## Rb2YScS4 (P2/m)
vdW-DF2 results
theoretical energy gap: 2.0 eV

## Ba2SrZr3O9 (P3m1, no. 156)
MACE-MPA-0 (machine-learned potential) results
lowest ω_opt(Γ) (< 0 if imaginary): -105.2 1/cm